formula; space group; functional; shear modulus [GPa]; Young's modulus [GPa]
orthorhombic Sr3Pt3Si; Pmmn, #59; r2SCAN; 18; 47